DFT results

| Crystal | Space group | Method | Mean atomic volume [Å3/atom] |
|---|---|---|---|
| Cd2Te3I2Br2 | P-3m1 | r²SCAN+D4 | 33.8 |
| EuBe₈As₂P₄ | Immm, no. 71 | r²SCAN+rVV10 | 14.6 |
| ScNb₃O₆ (scandium niobium oxide) | P6̄2m, no. 189 | r²SCAN | 12.0 |
| Ga6ON5 | P3m1 | r²SCAN | 11.7 |
| ordered In₀.₇₅Ga₀.₂₅S | Pm, no. 6 | r²SCAN | 24.0 |
| Cu₃VTeS₃ | R3m, no. 160 | r²SCAN+rVV10 | 20.4 |
| Ba3SiO | R-3c | r²SCAN | 30.8 |
| Mn-Pt compound MnPt₅ | Cmmm, no. 65 | r²SCAN | 15.2 |
| TlPbZrTaO₆ | Aem2, no. 39 | HSE | 13.9 |
| NaTaWO₆ (sodium tantalum tungsten oxide) | P3, no. 143 | r²SCANh | 13.2 |
| Sc3ZrC3O | Pm-3m | r²SCAN | 12.4 |
| Cu₃SnO₄ (copper tin oxide) | C2/m, no. 12 | r²SCAN+U | 12.6 |
| Nd2Cd5S8 | P2/m | r²SCAN | 26.1 |
| Zn₂GaGeI₃ | Pmm2, no. 25 | r²SCAN | 32.2 |
| BaB₂C₈ | Cm, no. 8 | HSE | 13.4 |
| Hf₃BSe₂ | P6₃/mmc, no. 194 | r²SCAN+rVV10 | 17.5 |
| Ba4Pt | R-3m | r²SCAN+rVV10 | 52.9 |
| Os₂VSi (osmium vanadium silicide) | Fm3̄m, no. 225 | r²SCAN | 13.1 |
| ScZrCN | P4/mmm, no. 123 | r²SCAN | 12.3 |
| SrIn₂AsP | P3̄m1, no. 164 | r²SCAN+rVV10 | 27.1 |
| K₂Cu₃(SeO₃)₄ | C2/m, no. 12 | r²SCAN+U | 14.2 |
| Ge₃As₂Te₆ | Cm, no. 8 | rev-vdW-DF2 | 27.6 |
| KYMg₂S₄ (potassium yttrium magnesium sulfide) | R3̄m, no. 166 | HSE | 24.5 |
| Li-Au compound Li₂Au | Fm3̄m, no. 225 | GGA-PBEsol | 18.6 |